Computed values

When rhombohedral ScInAlGaO$_6$ [R3, rhombohedral] is calculated with PBEsol, the excess enthalpy over a mechanical mixture of R3 ScInGa$_2$O$_6$ and R3 ScInAl$_2$O$_6$ is -1.401 meV per atom.